DFT results

Ca3PdN [Pm-3m, no. 221] was studied in r2SCAN, where its palladium 4d occupation number per atom equals 9.7, its mean energy of the filled palladium 4d states measured from the Fermi level equals -2.47 eV, its nitrogen 2p occupation number per atom equals 4.9 and its mean energy of the filled nitrogen 2p states measured from the Fermi level equals -2.15 eV.